## La4O8S4Ti3 [C2, No. 5]
r2SCAN results
distance to the next valence band: 0.00 eV

## HfLi2O6Te [R3, No. 146]
r2SCAN results
distance to the next valence band: 0.00 eV

## AlCdGaTe4 [I-4, No. 82]
r2SCAN+rVV10 results
distance to the next valence band: 0.00 eV

## K3TlY2O6 [C2/m]
r2SCAN results
distance to the next valence band: 0.00 eV

## C2CaO6Sn [R-3, No. 148]
r2SCAN results
distance to the next valence band: 0.98 eV

## AcCaN3Sn [Pmmn, No. 59]
r2SCAN results
distance to the next valence band: 0.04 eV

## La2O7SbTl [Imma, No. 74]
r2SCAN results
distance to the next valence band: 0.40 eV

## Cs2ZnSn [Cmcm]
r2SCAN results
distance to the next valence band: 0.50 eV

## boralsilite (Al16B6O37Si2)
r2SCAN results
distance to the next valence band: 0.26 eV

## K2CaZr(C2O4)4·8H2O [I-4, No. 82]
r2SCAN+rVV10 results
distance to the next valence band: 0.00 eV

## Rb2Se4Si [C2/m, No. 12]
r2SCAN+rVV10 results
distance to the next valence band: 0.05 eV

## ClF8Nb [Pcca, No. 54]
r2SCAN+rVV10 results
distance to the next valence band: 0.00 eV

## CeLi2N2 [P-3m1, No. 164]
r2SCAN results
distance to the next valence band: 0.71 eV

## O4TeZn [Pbcn, No. 60]
r2SCAN results
distance to the next valence band: 0.00 eV

## Ac2K3O6Y [C2/m, No. 12]
r2SCAN results
distance to the next valence band: 0.00 eV

## TbS2 (terbium disulfide) [P21/c, No. 14]
r2SCAN results
distance to the next valence band: 0.00 eV

## As2BaGa2O7 [R32, No. 155]
r2SCAN results
distance to the next valence band: 0.02 eV

## BaCl5LiRb2 [Cmc21, No. 36]
r2SCAN+rVV10 results
distance to the next valence band: 0.00 eV

## Ag3Bi2K3 [R-3m, No. 166]
r2SCAN+rVV10 results
distance to the next valence band: 0.00 eV

## C11H17ClO3Pd [P-1, No. 2]
r2SCAN+rVV10 results
distance to the next valence band: 0.00 eV

## Cu2ZnSnS4 (copper zinc tin sulfide) [P-42c, No. 112]
r2SCAN results
distance to the next valence band: 0.00 eV

## AuK3Se2 [R-3c, No. 167]
r2SCAN+rVV10 results
distance to the next valence band: 0.00 eV

## RaAg2GeS4 [I-42m]
r2SCAN results
distance to the next valence band: 1.17 eV

## F2HOP [Pbca, No. 61]
r2SCAN+rVV10 results
distance to the next valence band: 0.00 eV

## Cs5AgI4 [I4/mmm]
r2SCAN+rVV10 results
distance to the next valence band: 2.01 eV

## ordered LaI2.5Cl0.5 [Pm, No. 6]
r2SCAN+rVV10 results
distance to the next valence band: 0.08 eV

## ScAsO4·H2O [P-1, No. 2]
r2SCAN results
distance to the next valence band: 0.01 eV

## KBaAsS4 [P21/m]
r2SCAN+rVV10 results
distance to the next valence band: 0.14 eV

## C10H8N6 [P21/c, No. 14]
r2SCAN+rVV10 results
distance to the next valence band: 0.03 eV

## LuCoO3 perovskite [Pnma]
r2SCAN+U results
distance to the next valence band: 0.00 eV

## Cd2I7Tl3 [Pbam, No. 55]
r2SCAN+rVV10 results
distance to the next valence band: 0.00 eV

## C10H12AgF4N2NbO3 [Cmme, No. 67]
r2SCAN+rVV10 results
distance to the next valence band: 0.00 eV